Simulation summary

DD-PBE0 on HSE06 geometries gives a defect pair of a vacant O site and Sc replacing Zr in baddeleyite (ZrO2) (charge 0, spin 1/2, on the O site with 3 Zr at a mean 2.09 Å, about C1 symmetry, nucleus: O with 4 Zr at 2.11 to 2.28 Å, 4.97 Å from the atom with the most spin) an isotropic ¹⁷O hyperfine coupling a of -6.26 MHz, an axial ¹⁷O hyperfine coupling b (A∥ = a + 2b) of -1.23 MHz and a net spin on the atom (in its Voronoi cell) of 0.009 electrons. hybrid DFT (HSE06) gives Sr replacing Ga in monoclinic Ga2O3 (charge +2, spin 3/2, on the Ga site with 6 O at a mean 2.00 Å, about Cs symmetry, nucleus: O with 2 Ga at 1.87 Å and 1 Sr at 2.34 Å, 3.82 Å from the atom with the most spin) (remark: a lower, rearranged state exists; a state with opposed spins is lower; the ground state is unsure) an isotropic ¹⁷O hyperfine coupling a of -31.3 MHz, an axial ¹⁷O hyperfine coupling b (A∥ = a + 2b) of -28.2 MHz, a net spin on the atom (in its Voronoi cell) of 0.529 electrons, a net s spin on the atom (in its PAW sphere) of 0.015 electrons and a net p spin on the atom (in its PAW sphere) of 0.446 electrons.